Computed values

| compound | space group | method | result |
|---|---|---|---|
| triclinic Ba₃Fe₃N₅ | P1̄ | HSE06 | calculated least direct gap 0.44 eV |
| LiTl3Co2Cl8 | P-3m1 | r2SCAN+U+rVV10 | calculated least direct gap 3.38 eV; calculated band gap with spin-orbit coupling 3.26 eV |
| Ba5(BO3)3Cl | C2221 | HSE06 | calculated least direct gap 5.46 eV; calculated band gap with spin-orbit coupling 5.36 eV |
| Ba(NH3)2S2 | P-1 | HSE06 | calculated least direct gap 3.13 eV; calculated band gap with spin-orbit coupling 2.86 eV |
| orthorhombic CsRbCdGe | Amm2 | HSE06 | calculated least direct gap 0.48 eV; calculated band gap with spin-orbit coupling 0.48 eV |
| orthorhombic Ba₄Se₃S | Cmmm | HSE06 | calculated least direct gap 2.85 eV; calculated band gap with spin-orbit coupling 2.72 eV; calculated least direct gap with spin-orbit coupling 2.72 eV |
| CHKN2 | P212121 | r2SCAN+rVV10 | calculated least direct gap 4.40 eV |
| monoclinic Rb₃Bi₂NpTe₆ | C2/m | r2SCAN+rVV10 | calculated least direct gap 1.48 eV; calculated band gap with spin-orbit coupling 0.62 eV |
| trigonal Cr₃TeBr₇ | P3m1 | r2SCAN+U+rVV10 | calculated least direct gap 1.73 eV; calculated band gap with spin-orbit coupling 1.49 eV |
| triclinic C₆H₉ClCuN₂O₄ | P1̄ | r2SCAN+rVV10 | calculated least direct gap 1.65 eV |
| monoclinic SrAuO₂ | C2/m | HSE06 | calculated least direct gap 2.94 eV; calculated band gap with spin-orbit coupling 2.82 eV; calculated least direct gap with spin-orbit coupling 2.82 eV |
| trigonal RbNpVCl₆ | P3̄1c | HSE06 | calculated least direct gap 3.80 eV |
| monoclinic technetium(IV) iodide (TcI₄) | P2/c | r2SCAN+rVV10 | calculated least direct gap 0.89 eV; calculated band gap with spin-orbit coupling 0.66 eV |
| tetragonal cesium hexachloroosmate(IV) (Cs₂OsCl₆) | I4/mmm | HSE06 | calculated least direct gap 1.60 eV |
| rhombohedral Sr₃EuIrO₆ | R3̄c | HSE06 | calculated least direct gap 1.67 eV |
| triclinic Re₂O₄Cl₅ | P1̄ | HSE06 | calculated least direct gap 2.29 eV |